First-principles data

Mo$_{2}$SSe$_{2}$Te [Cm], ultrathin sheet, N = 2 layers by r2SCAN+D3(BJ) => cleavage energy E$_{cl}$ 0.44 J/m2
tellurobismuthite (Bi$_{2}$Te$_{3}$), ultrathin sheet, N = 2 layers by r2SCAN+D3(BJ) => cleavage energy E$_{cl}$ 0.32 J/m2
GeSbSe [C2/m], ultrathin sheet, layer count 1 by r2SCAN+D3(BJ) => cleavage energy E$_{cl}$ 0.37 J/m2
TaSe$_{2}$ [R-3m], ultrathin sheet, N = 4 layers by vdW-DF2 => cleavage energy E$_{cl}$ 0.29 J/m2
SnP$_{2}$O$_{6}$F$_{2}$ [P-3], ultrathin sheet, layer count 1 by rev-vdW-DF2 => cleavage energy E$_{cl}$ 0.16 J/m2
P$_{2}$S$_{3}$ [Pmn2$_{1}$], ultrathin sheet, N = 2 layers by MACE-MPA-0+D3(BJ) (machine-learned potential) => cleavage energy E$_{cl}$ 0.17 J/m2
ZrPt$_{4}$S$_{5}$Se$_{5}$ [Cm], ultrathin sheet, N = 2 layers by rVV10 => cleavage energy E$_{cl}$ 0.46 J/m2
GeGaSbSe [P3m1], ultrathin sheet, N = 2 layers by rVV10 => cleavage energy E$_{cl}$ 0.41 J/m2
HfSe$_{2}$ [R-3m], ultrathin sheet, N = 2 layers by r2SCAN+D3(BJ) => cleavage energy E$_{cl}$ 0.33 J/m2
ScSb$_{5}$Se$_{3}$Te$_{6}$ [Cm], ultrathin sheet, layer count 1 by HSE06+D3 => cleavage energy E$_{cl}$ 0.25 J/m2
Mg$_{2}$Ga$_{2}$S$_{2}$Se$_{3}$ [P-3m1], ultrathin sheet, layer count 1 by r2SCAN+D3(BJ) => cleavage energy E$_{cl}$ 0.27 J/m2
GeBiTe$_{3}$ [P-31m], ultrathin sheet, layer count 1 by PET-MAD-S 1.6+D3(BJ) (machine-learned potential) => cleavage energy E$_{cl}$ 0.31 J/m2
MnGeTe$_{3}$ [R-3], ultrathin sheet, N = 2 layers by rVV10 (remark: doubtful: this method may have relaxed the cell to another structure than the given one) => cleavage energy E$_{cl}$ 0.33 J/m2
MnNiSTe [R3m], sheet, 3 layers by r2SCAN+rVV10 (remark: doubtful) => cleavage energy E$_{cl}$ 0.41 J/m2
MoReSe$_{4}$ [Pmmn], ultrathin sheet, N = 4 layers by rVV10 => cleavage energy E$_{cl}$ 0.50 J/m2
Y$_{2}$GeCl$_{2}$ [P-3m1], ultrathin sheet, N = 2 layers by r2SCAN+D3(BJ) => cleavage energy E$_{cl}$ 0.23 J/m2
TiS$_{2}$ [C2/m], ultrathin sheet, N = 2 layers by rVV10 => cleavage energy E$_{cl}$ 0.45 J/m2
CaHI [P4/nmm], ultrathin sheet, N = 3 layers by PET-OMat-S+D3(BJ) (machine-learned potential) => cleavage energy E$_{cl}$ 0.31 J/m2
MgNi$_{3}$F$_{8}$ [R-3m], ultrathin sheet, N = 2 layers by r2SCAN+rVV10 => cleavage energy E$_{cl}$ 0.34 J/m2
La$_{2}$PbI$_{2}$ [P-3m1], ultrathin sheet, layer count 1 by r2SCAN+rVV10 => cleavage energy E$_{cl}$ 0.19 J/m2
GaSF [Pnnm], sheet, 1 layer by PET-OMat-S+D3(BJ) (machine-learned potential) => cleavage energy E$_{cl}$ 0.37 J/m2
VSn$_{2}$Se$_{6}$ [P-31m], ultrathin sheet, N = 2 layers by r2SCAN+D3(BJ) => cleavage energy E$_{cl}$ 0.24 J/m2
BiTeSe$_{4}$ [P2/m], ultrathin sheet, layer count 1 by r2SCAN+D3(BJ) => cleavage energy E$_{cl}$ 0.38 J/m2
ordered PtSe$_{1.5}$Te$_{0.5}$ [Pm], ultrathin sheet, layer count 1 by rVV10 => cleavage energy E$_{cl}$ 0.53 J/m2